Calculations on the monoclinic niobium diphosphide(10-1) surface (No. 12) with PBEsol yield a WF of 5.1 eV.

Calculations on the tetragonal Ta3Ge(110) surface (No. 82) with r2SCAN yield a WF of 3.9 eV.

With r2SCAN, we obtain for the (101) surface of K4Zn2Sn12Ge9 (P42/mmc) a WF of 3.9 eV.

Calculations on the (105) surface of Sc3GeSe2 (Immm) with r2SCAN yield a WF of 3.3 eV.

With r2SCAN, we obtain for the (30-32) surface of PdCuGe (P-62m) a WF of 4.7 eV.

With r2SCAN, we obtain for the tetragonal SrCaF(203) surface (No. 129) a WF of 2.7 eV.

With r2SCAN, we obtain for the orthorhombic Ca3WN3(111) surface (No. 63) a WF of 2.6 eV.

Calculations on the (001) surface of YSi3 (I4/mmm) with r2SCAN yield a WF of 2.7 eV.

Calculations on the cubic PtBe4Al(110) surface (No. 216) with r2SCAN yield a WF of 4.4 eV.

Calculations on the cubic Mo6OsGe(110) surface (No. 200) with r2SCAN yield a WF of 4.2 eV.

With r2SCAN, we obtain for the tetragonal La2ZnO2(105) surface (No. 139) a WF of 2.7 eV.

Calculations on the hexagonal SrAu4Zn(11-20) surface (No. 187) with r2SCAN yield a WF of 4.2 eV.

With r2SCAN, we obtain for the orthorhombic Sc3As2Se(010) surface (No. 71) a WF of 3.4 eV.

With r2SCAN, we obtain for the rhombohedral ScTi2B4C(0001) surface (No. 166) a WF of 3.3 eV.

With r2SCAN, we obtain for the tetragonal Pd2Cu11Zn7(115) surface (No. 123) a WF of 4.8 eV.

Calculations on the skutterudite cobalt triantimonide(100) surface (without spin polarization) with r2SCAN yield a WF of 4.7 eV.